formula; space group; case; functional; mean atomic volume [Å³ per atom]
Ag3 Pt1; #221; +3% [111] uniaxial strain; AM05; 16.3